Formula & Space group & Functional & Remark & Mixing enthalpy with respect to F-43m VCoSi and F-43m VCoGe [meV per atom] \\
\hline
V₂Co₂SiGe & No. 115 & SCAN & doubtful: it includes the strain energy of another functional's geometry & 0.177 \\